Simulation summary

According to hybrid DFT (HSE06), PuMoN3 (#11) has a calculated band gap of 0.70 eV.

At the r2SCAN+U level, CuRuO4 (#30) shows a nearest neighbours (Ru–O) of 1.84 Å and a nearest neighbours (Cu–O) of 1.98 Å.